Simulation summary

We ran CCSD(T)//ωB97X-D3(BJ) on the gas-phase dissociative ionization e⁻ + In(NCO) → In⁺ + NCO + 2 e⁻ (remark: not checked against measurements) and found that its E$_{th}$ (thermochemical, 0 K) is 9.95 eV.
When the gas-phase dissociative electron attachment e⁻ + ZnMe2(NH3) → ZnMe(NH3)⁻ (as loosely held pieces) + CH3 is calculated with PBE0-D3(BJ)//ωB97X-D3(BJ) (remark: not checked against measurements), the E$_{th}$ (thermochemical, 0 K) is 2.35 eV.
We ran ωB97M-V//ωB97X-D3(BJ) on the gas-phase dissociative electron attachment e⁻ + NbMe3 → NbMe2 + CH3⁻ (remark: not checked against measurements) and found that its E$_{th}$ (thermochemical, 0 K) is 2.74 eV.
We ran PBE0-D3(BJ)//ωB97X-D3(BJ) on the gas-phase dissociative ionization e⁻ + RhCp(C2Me2) → Rh(C2Me2)⁺ + Cp + 2 e⁻ (C2Me2: 2-butyne) (remark: not checked against measurements; a ground state's spin is unsure) and found that its E$_{th}$ (thermochemical, 0 K) is 10.71 eV.
When the RhCl⁺ + NH$_{2}$⁻ channel in the electron-impact ion-pair dissociation of gas-phase RhCl(NH$_{2}$) is calculated with B2GP-PLYP-D3(BJ)//ωB97X-D3(BJ) (remark: not checked against measurements; a ground state's spin is unsure), the E$_{th}$ (thermochemical, 0 K) is 10.85 eV.
We ran r²SCAN-D4//ωB97X-D3(BJ) on dissociative electron attachment to gas-phase MnS yielding S⁻ and Mn (remark: not checked against measurements) and found that its E$_{th}$ (thermochemical, 0 K) is 1.64 eV.
When the O⁻ + MoOCl(OH)⁺ ion-pair channel of gas-phase MoO$_{2}$Cl(OH) under electron impact is calculated with B2GP-PLYP-D3(BJ)//ωB97X-D3(BJ) (remark: not checked against measurements), the E$_{th}$ (thermochemical, 0 K) is 13.65 eV.
We ran ωB97M-V//ωB97X-D3(BJ) on the gas-phase dissociative electron attachment e⁻ + WO2(OH)(OtBu) → WO2(OtBu)⁻ + OH (remark: not checked against measurements) and found that its E$_{th}$ (thermochemical, 0 K) is 2.98 eV.
We ran CCSD(T)//ωB97X-D3(BJ) on the gas-phase dissociative electron attachment e⁻ + OsO3F → OsO3 + F⁻ (remark: not checked against measurements; some of this molecule's thresholds have a large triples correction) and found that its E$_{th}$ (thermochemical, 0 K) is -0.81 eV.
When the gas-phase dissociative ionization e⁻ + TiMeF → TiMe⁺ + F + 2 e⁻ is calculated with ωB97M-V//ωB97X-D3(BJ) (remark: not checked against measurements), the E$_{th}$ (thermochemical, 0 K) is 12.65 eV.
When the gas-phase dissociative ionization e⁻ + SiH(NEt2)2 → SiH(NEt2) + NEt2⁺ (rearranged) + 2 e⁻ is calculated with PBE0-D3(BJ)//ωB97X-D3(BJ) (remark: not checked against measurements), the E$_{th}$ (thermochemical, 0 K) is 7.38 eV.
We ran B2GP-PLYP-D3(BJ)//ωB97X-D3(BJ) on the gas-phase dissociative ionization e⁻ + SiH2(NMe2)2 → SiH2(NMe2) + NMe2⁺ + 2 e⁻ (remark: not checked against measurements; a ground state's spin is unsure; the ion is taken intact, though it has a lower isomer) and found that its E$_{th}$ (thermochemical, 0 K) is 12.74 eV.
When the gas-phase dissociative ionization e⁻ + SnH(OMe)2 → Sn(OMe)2 + H⁺ + 2 e⁻ is calculated with PBE0-D3(BJ)//ωB97X-D3(BJ) (remark: not checked against measurements), the E$_{th}$ (thermochemical, 0 K) is 14.56 eV.
When dissociative electron attachment to gas-phase GeFI yielding F⁻ and GeI is calculated with r²SCAN-D4//ωB97X-D3(BJ) (remark: not checked against measurements), the E$_{th}$ (thermochemical, 0 K) is 1.99 eV.
We ran PBE0-D3(BJ)//ωB97X-D3(BJ) on electron ionization of gaseous HfCl$_{2}$(OH) with neutral loss of HfCl$_{2}$ to leave OH⁺ and 2 free electrons (remark: not checked against measurements) and found that its E$_{th}$ (thermochemical, 0 K) is 18.61 eV.
We ran CCSD(T)//ωB97X-D3(BJ) on the gas-phase dissociative ionization e⁻ + SiCl3(NMe2) → SiCl2(NMe2) + Cl⁺ + 2 e⁻ (remark: not checked against measurements) and found that its E$_{th}$ (thermochemical, 0 K) is 17.64 eV.
When the gas-phase ion-pair formation e⁻ + AlCl3(NCMe) → AlCl2(NCMe)⁺ + Cl⁻ + e⁻ (NCMe: acetonitrile) is calculated with ωB97M-V//ωB97X-D3(BJ) (remark: not checked against measurements), the E$_{th}$ (thermochemical, 0 K) is 7.39 eV.
When the gas-phase dissociative ionization e⁻ + IrCp → Ir + Cp⁺ + 2 e⁻ is calculated with ωB97M-V//ωB97X-D3(BJ) (remark: not checked against measurements; includes a large, rough spin-orbit shift), the E$_{th}$ (thermochemical, 0 K) is 11.22 eV.
We ran r²SCAN-D4//ωB97X-D3(BJ) on the gas-phase dissociative electron attachment e⁻ + GeCl3(NH2) → GeCl2(NH2) + Cl⁻ (remark: not checked against measurements) and found that its E$_{th}$ (thermochemical, 0 K) is 0.17 eV.
We ran r²SCAN-D4//ωB97X-D3(BJ) on the gas-phase ion-pair formation e⁻ + Ru(EtCp)Me → RuMe⁺ + EtCp⁻ + e⁻ (remark: not checked against measurements; a ground state's spin is unsure) and found that its E$_{th}$ (thermochemical, 0 K) is 9.69 eV.
When the gas-phase dissociative electron attachment e⁻ + SiMeBr3 → SiBr3 + CH3⁻ is calculated with PBE0-D3(BJ)//ωB97X-D3(BJ) (remark: not checked against measurements), the E$_{th}$ (thermochemical, 0 K) is 3.77 eV.
We ran ωB97M-V//ωB97X-D3(BJ) on the ScCl$_{2}$⁺ + SiH$_{3}$⁻ channel in the electron-impact ion-pair dissociation of gas-phase Sc(SiH$_{3}$)Cl$_{2}$ (remark: not checked against measurements) and found that its E$_{th}$ (thermochemical, 0 K) is 8.08 eV.
When I-atom loss on electron ionization of gaseous RuI(CO)$_{3}$ (products: Ru(CO)$_{3}$⁺ + I + 2 e⁻) is calculated with ωB97M-V//ωB97X-D3(BJ) (remark: not checked against measurements), the E$_{th}$ (thermochemical, 0 K) is 9.74 eV.
When the gas-phase dissociative ionization e⁻ + AlMe(NEt2) → AlMe⁺ + NEt2 + 2 e⁻ is calculated with CCSD(T)//ωB97X-D3(BJ) (remark: not checked against measurements), the E$_{th}$ (thermochemical, 0 K) is 10.21 eV.
We ran r²SCAN-D4//ωB97X-D3(BJ) on dissociative electron capture by gaseous GeCl$_{3}$(OSiH$_{3}$) to give GeCl$_{2}$(OSiH$_{3}$)⁻ and atomic chlorine (remark: not checked against measurements) and found that its E$_{th}$ (thermochemical, 0 K) is 0.18 eV.
We ran PBE0-D3(BJ)//ωB97X-D3(BJ) on the gas-phase ion-pair formation e⁻ + Ga(acac)3 → Ga(acac)2⁺ + acac⁻ + e⁻ (acac: acetylacetonato) (remark: not checked against measurements) and found that its E$_{th}$ (thermochemical, 0 K) is 5.89 eV.
We ran ωB97M-V//ωB97X-D3(BJ) on the gas-phase dissociative electron attachment e⁻ + MoO2EtCl → Mo(O)EtCl⁻ (rearranged) + O (remark: not checked against measurements; unsure, as CCSD(T) disagrees) and found that its E$_{th}$ (thermochemical, 0 K) is 3.74 eV.
We ran PBE0-D3(BJ)//ωB97X-D3(BJ) on the electron-induced cleavage of a free Mo(CO)4(N2) molecule into neutral Mo(CO)3(N2), the CO⁺ fragment ion and 2 outgoing electrons (remark: not checked against measurements) and found that its E$_{th}$ (thermochemical, 0 K) is 15.64 eV.
When the gas-phase dissociative electron attachment e⁻ + In(MeCp) → In⁻ + MeCp is calculated with r²SCAN-D4//ωB97X-D3(BJ) (remark: not checked against measurements; an atom's spin-orbit lowering may be too small), the E$_{th}$ (thermochemical, 0 K) is 2.53 eV.
When the gas-phase dissociative electron attachment e⁻ + BMe2F → BMe2 + F⁻ is calculated with ωB97M-V//ωB97X-D3(BJ) (remark: not checked against measurements), the E$_{th}$ (thermochemical, 0 K) is 4.02 eV.
We ran B2GP-PLYP-D3(BJ)//ωB97X-D3(BJ) on the gas-phase dissociative electron attachment e⁻ + AlCl3(NMe3) → AlCl2(NMe3) + Cl⁻ (remark: not checked against measurements) and found that its E$_{th}$ (thermochemical, 0 K) is 1.87 eV.
We ran r²SCAN-D4//ωB97X-D3(BJ) on the gas-phase ion-pair formation e⁻ + BFI2 → BI2⁺ + F⁻ + e⁻ (remark: not checked against measurements) and found that its E$_{th}$ (thermochemical, 0 K) is 10.35 eV.